La2RhPt3Sn4 (P-4m2) by r²SCAN -> plasma frequency 3.71 eV, Fermi-surface rms average of vF 4.56 ×10⁵ m/s, figure of merit ρ0λ 16.9 ×10⁻¹⁶ Ω m², lowest plasma frequency ωp 1.79 eV, highest plasma frequency ωp in any direction 4.37 eV, ρλ product along the best axis 12.3 ×10⁻¹⁶ Ω m²
V2Rh3Ir3 (P-6m2) by r²SCAN -> V–Rh nearest-neighbor distance 2.65 Å, V–Ir nearest-neighbor distance 2.66 Å
Ag4Te2SeS5 (Amm2) by r2SCAN+rVV10 -> interband contribution to ε2 at 3 eV 6.0, interband contribution to ε2 at 5 eV 5.1
K2CuCl2F2 (Cmce) by r2SCAN+U -> Cu–F nearest-neighbor distance 1.90 Å, Cu–Cl nearest-neighbor distance 2.33 Å, K–F nearest-neighbor distance 2.84 Å
NbW4Mo (C2/m) by r²SCAN -> ΔHf -0.1 eV per atom
Na2PdF6 (P321) by HSE06 -> calculated smallest valence-to-conduction band separation at the same k-point 4.63 eV, bandgap calculated with spin–orbit coupling (SOC) 4.58 eV
Ni2SiO4 (Fd-3m) by HSE06 -> calculated smallest valence-to-conduction band separation at the same k-point 4.97 eV
KCaHF2 (P4/mmm) by r²SCAN -> magnitude of the Ca quadrupole coupling constant 1.76 MHz, highest-frequency Ca NQR line 0.378 MHz, Vzz at the H nucleus 0.48 ×10²¹ V/m², EFG asymmetry (H) 0.00, magnitude of the H quadrupole coupling constant 0.033 MHz, highest-frequency H NQR line 0.025 MHz
LaPdSi2 (Cmcm) by r²SCAN -> average Bader charge of La 1.53 e, average Bader charge of Pd -1.16 e, average Bader charge of Si -0.19 e
K4Bi2O5 (P-1) by r²SCAN -> atomic volume 21 A^3/atom
ordered Ta1.5Nb0.5S3 (P6_322) by r²SCAN -> bulk modulus B0 109 GPa
Nd2Cu2O5 (Pbam) by r²SCAN (remark: 4f levels left out) -> hull distance 31 meV/atom, mass per unit volume 7.65 g/cm^3, net moment of the non-4f electrons 0.00 μB per formula unit
BaMg2Bi2 (P-3m1) by r2SCAN+rVV10 shifted to the HSE06 gap -> n⊥c (λ = 589 nm) 4.22, refractive index at 589 nm for light polarized along c 4.65
YCo2GeP (I4mm) by r²SCAN -> Js 0.22 T, spin polarization at EF 10 %
Ca2GdO3 (P-3m1) by r²SCAN -> plasma frequency 2.75 eV, Fermi-surface rms average of vF 4.89 ×10⁵ m/s, figure of merit ρ0λ 32.9 ×10⁻¹⁶ Ω m², lowest plasma frequency ωp 0.85 eV, highest plasma frequency ωp in any direction 3.31 eV, ρλ product along the best axis 22.7 ×10⁻¹⁶ Ω m²
SrLaMnO4 (Cmcm) by r2SCAN+U -> 4d-projected local density of states at the Fermi level per eV per strontium atom 0.012, 5d-projected local density of states at the Fermi level per eV per lanthanum atom 0.015, 4f-projected local density of states at the Fermi level per eV per lanthanum atom 0.007, 3d-projected local density of states at the Fermi level per eV per manganese atom 0.42, 2p-projected local density of states at the Fermi level per eV per oxygen atom 0.12
V4Cr3Co (Pmmm) by r²SCAN -> colour parameter L* 80, CIELAB a* 0.00, CIELAB b* -2, chroma (C*ab) 2
La2PdGe (P2_1/m) by r²SCAN -> average Bader volume of La 24.4 Å3, average Bader volume of Pd 28.6 Å3, average Bader volume of Ge 30.7 Å3
SrGaBi2 (P4/nmm) by r2SCAN+rVV10 -> R at λ = 450 nm 59 %, R at λ = 550 nm 56 %, R at λ = 633 nm 52 %, R at λ = 650 nm 51 %
Sr2Ir2Al3 (C2/m) by r²SCAN -> volume-normalized absorption cross section of a small nanosphere in water (400–700 nm) 23 μm²/μm³, volume-normalized absorption cross section of a small nanosphere in water (700–1350 nm) 7.0 μm²/μm³
Ta5WMn4 (P4/mmm) by r²SCAN -> interband ε2 averaged over 800–2500 nm 26
Ba2SnGeSe5 (Cmc2_1) by r2SCAN+rVV10 -> average Bader volume of Ba 26.8 Å3, average Bader volume of Sn 23.1 Å3, average Bader volume of Ge 17.3 Å3, average Bader volume of Se 34.5 Å3
C14 HfFe2 (P6_3/mmc) by r²SCAN -> unscreened Drude plasma energy 3.22 eV, unscreened plasma energy (minimum over polarisation directions) 2.86 eV, lowest plasmon excitation energy 9.51 eV, fraction of incident sunlight absorbed by an opaque specimen 41 %, visible light transmittance of a 10 nm film 15 %, hyperbolic bandwidth 0.00 eV
CuSnVS4 (Imma) by r²SCAN -> DOS at the Fermi level (SOC included) 0.19 per eV per atom